[r2SCAN+rVV10//rev-vdW-DF2] SiH3 adsorbed on Rh(111) with an Cl precoverage of 4.0 nm⁻², 1.01 nm² of surface per periodic cell (remark: the same calculation in rev-vdW-DF2 missed its lab check on clean surfaces; an adsorbed state may be short-lived; the slab's lower magnetic state isn't used): formation energy relative to SiH4(g) and H2(g) = -2.31 eV
[DD-RSH-CAM] hexagonal GaN, Mn-for-Ga substitution: nearest-neighbour Mn–N distance, charge state -1 = 2.07 angstrom, Δr(Mn) from the lattice site, q = -1 = 0.01 angstrom
[ωB97M-V//ωB97X-D3(BJ)] electron-impact ion-pair formation from gas-phase Ir(C2H4)(CO) producing Ir(C2H4)⁻ and CO⁺ (remark: not checked against measurements; unsure, as CCSD(T) disagrees; a ground state's spin is unsure; spin-contaminated): thermochemical threshold at 0 K = 15.98 eV
[r2SCAN+rVV10] isolated slab with 6 metal-atom layers built from bulk P42/nmc ZrO2 in the (110) orientation, indexing cell 3.6 Å × 3.6 Å × 5.2 Å, H2O uptake of 4 per 26 Å² per side (remark: this method missed its lab check): surface formation energy (mean of both faces, relative to the crystal and free H2O at 0 K) = -1.15 J m⁻², reaction energy per H2O taken up by the bare film (negative if exothermic) = -1.355 eV